Simulation summary

compound; space group; system; theory; remark; result; measured
L10 PtHg; -; -; linear response in PBEsol; -; λ 0.15; -
ScZn2Ge; P4/mmm; -; anisotropic Eliashberg theory in r²SCAN; -; anisotropic Migdal–Eliashberg critical temperature Tc calculated with r²SCAN 0.0 K; -
potassium dysprosium titanium oxide (KDyTi2O6); Pmc21, No. 26; -; HSE06 hybrid DFT; 4f levels left out; theoretical smallest direct gap 4.31 eV; -
TlF-II; -; -; derived from perturbation theory for the dielectric response (r²SCAN); -; partial birefringence ng − nm 0.025; -
potassium copper gold iodide (K2CuAuI4); Fmm2, No. 42; compare: mixture; LDA against the same mixture; -; ΔE_LDA vs. competing-phase mixture 84 meV/atom; -
Li12Cu5Cl9; Amm2; wavelength: 729, thickness: 10; r²SCAN, for the best-conducting or the mean polarisation; -; ħω_p of the lowest plasmon (most conductive polarisation or polarisation average) 2.30 eV; -
lead iron vanadium oxide (Pb2FeVO6); Cm, No. 8; -; r²SCAN+U; -; total magnetic moment per atom 0.00 μB/atom; -
MgIn2Te3; I4/mmm; -; r²SCAN+rVV10; -; "lowest principal plasma energy 2.68 eV; solar-weighted absorptance of a planar surface 50 %; −Re(ε)/Im(ε) at a wavelength of 1064 nm 3.29; reflectivity at 1064 nm 70 %; T_vis (daylight, 10 nm thick film) 29 %; polarization contrast in reflectance at 1064 nm 67 points"; -
CaAlSiH; P4/nmm; -; isotropic Eliashberg theory in PBEsol; -; isotropic Eliashberg Tc 0.0 K; -
Pb2YSbO6; Fm-3m; -; r2SCAN meta-GGA; -; "electron DOS mass 0.71 m₀; electron effective mass in the lightest direction 0.33 m₀; m*e along the heaviest axis 0.33 m₀; CB to CB+1 separation ΔE at the CBM k-point 1.95 eV; density of states effective mass of holes mdh 8.67 m₀; smallest principal effective mass of holes 1.86 m₀"; -
LaBiOSe2; P4/nmm, No. 129; -; r²SCAN+D4; -; "density 6.93 g/cc; energy above the convex hull of competing phases -5 meV/atom"; -
NaB2P2; P-3m1, No. 164; -; r2SCAN meta-GGA; -; "lowest principal plasma energy 2.71 eV; solar-weighted absorptance of a planar surface 68 %; −Re(ε)/Im(ε) at a wavelength of 633 nm 0.00; reflectivity at 633 nm 28 %; T_vis (daylight, 10 nm thick film) 52 %; polarization contrast in reflectance at 633 nm 29 points"; -
calcium titanium oxide (Ca2Ti3O8); R-3m, No. 166; -; r2SCAN meta-GGA; -; cell volume per atom 12.3 Å3/atom; -
ordered MoSe1.5S0.5; P3m1, No. 156; -; r²SCAN+rVV10; -; "density 6.39 g/cc; energy above the convex hull of competing phases 6 meV/atom; cohesive energy 4.67 eV atom⁻¹"; -
barium tantalum oxide (BaTaO3); Pm-3m, No. 221; -; r²SCAN, from the optical spectrum; -; free-carrier plasma energy 4.84 eV; -
lutetium chloride (LuCl3); P63/mmc, No. 194; -; an optimally tuned hybrid (PBE-based, with a spin-orbit correction); -; theoretical difference between the minimum direct gap and the fundamental gap with the optimally tuned hybrid functional 0.00 eV; -
zirconium copper antimonide (Zr2CuSb3); P-4m2, No. 115; -; r2SCAN meta-GGA; -; total magnetic moment per atom 0.00 μB/atom; -
niobium iridium boride (NbIr2B2); P31, No. 144; -; r2SCAN meta-GGA; -; E_f -0.54 eV atom⁻¹; -
thallium copper niobium telluride (Tl2CuNbTe4); C2, No. 5; -; r²SCAN+rVV10; without LO-TO splitting; ω_max(Γ) 265 cm^-1; -
K4Al3Si3O12Cl; P-43n; -; r2SCAN meta-GGA; -; cell volume per atom 17.4 Å3/atom; -
Th5Si4Te3; R3m, No. 160; -; r2SCAN meta-GGA; -; total magnetic moment per atom 0.00 μB/atom; -
chalcopyrite AgGaSe2; -; -; r²SCAN+rVV10; -; total magnetic moment per atom 0.00 μB/atom; -
molybdenite (MoS2); P63/mmc, No. 194; -; r²SCAN+rVV10; -; E_f -0.99 eV atom⁻¹; formation enthalpy -276.1 kJ/mol, or -0.9539 eV/atom (molybdenite, C7, 298.15 K)
LiMg3In2 intermetallic; P4/mmm, No. 123; -; r2SCAN meta-GGA; -; "ρel-ph (T = 300 K, lowest-resistivity direction) 6.74 μΩ-cm; electrical resistivity anisotropy ratio (max/min) 1.79; phonon-limited resistivity at 77 K from the Ziman formula (r2SCAN) 1.40 μΩ-cm; temperature coefficient of the phonon-limited resistivity at 300 K in r2SCAN 0.36 % per K; Drude mean free time of electrons at 300 K from the r2SCAN functional 11.7 fs; intraband plasma energy at the r2SCAN level 7.29 eV"; -